DFT results

HfZr3Zn2In5 [Pm] / r2SCAN meta-GGA / bulk modulus B0: 99 GPa
Ga7P2As3Sb2 [R3m] / SevenNet-0 (machine-learned potential) / bulk modulus B0: 53 GPa
cubic NaAg₃ZrSe₄ [P-43m] / DFT (PBEsol) / bulk modulus B0: 36 GPa
rhombohedral Cs₃Ag₃AsP [R3m] / PET-OMat-S+D3(BJ) (machine-learned potential) / bulk modulus B0: 20 GPa
tetragonal Hf₂ZrCo₃ [P4/mmm] / PET-OMat-S (machine-learned potential) / bulk modulus B0: 136 GPa
monoclinic Fe₂Co₃Ni₂ [C2/m] / EAM (force field) / bulk modulus B0: 159 GPa
hexagonal FeGa₂Al₆ [P-62m] / DFT (PBEsol) / bulk modulus B0: 91 GPa
monoclinic PdAu₄In [C2/m] / DFT (PBEsol) / bulk modulus B0: 159 GPa